First-principles data

With HSE, we obtain for cubic vacancy-ordered double perovskite Rb2TeI6 a calculated smallest direct band-gap energy Eg,dir of 2.18 eV.
Calculations on Hg3Cd2O4 (space group C2/m) with HSE yield a calculated smallest direct band-gap energy Eg,dir of 1.78 eV.
With r²SCAN+U, we obtain for Ag3NiF6 (space group P21/c) a calculated smallest direct band-gap energy Eg,dir of 0.27 eV.
With GGA-PBE, we obtain for Cs3OI (space group P63/mmc) a calculated smallest direct band-gap energy Eg,dir of 1.58 eV.
With r²SCAN, we obtain for KCuVO4 (space group C2/c) a calculated smallest direct band-gap energy Eg,dir of 1.45 eV.
With r²SCAN+U, we obtain for NaBaVO4 (space group P3m1) a calculated smallest direct band-gap energy Eg,dir of 4.25 eV.
With HSE, we obtain for Cs2Cu2TiSe4 (space group P42/mcm) a calculated smallest direct band-gap energy Eg,dir of 2.69 eV.
With HSE, we obtain for Ca2Pt3O8 (space group R-3m) a calculated smallest direct band-gap energy Eg,dir of 3.07 eV.
With HSE, we obtain for SnGeS2 (space group Pmc21) a calculated smallest direct band-gap energy Eg,dir of 0.92 eV.
With HSE, we obtain for BiAlBr6 (space group P-1) a calculated smallest direct band-gap energy Eg,dir of 3.64 eV.
With vdW-DF-cx, we obtain for ZnPtO3 (space group R3c) a calculated smallest direct band-gap energy Eg,dir of 0.96 eV.
With r²SCAN+U, we obtain for Rb2FeF4 (space group I4/mmm) a calculated smallest direct band-gap energy Eg,dir of 3.09 eV.